## potassium palladium fluoride KPdF$_{3}$ in Pm-3m, no. 221
r2SCAN results
maximum magnetic moment on an individual atom: 1.21 μ_B
magnetization: 0.00 T
min(E$_{non}$-FM) − E$_{FM}$: -370 meV per magnetic atom

## MnCu$_{6}$In intermetallic in R-3m, no. 166
r2SCAN results
maximum magnetic moment on an individual atom: 3.95 μ_B
magnetization: 0.49 T
unsigned degree of spin polarisation at E$_{F}$: 8 %
min(E$_{non}$-FM) − E$_{FM}$: 4 meV per magnetic atom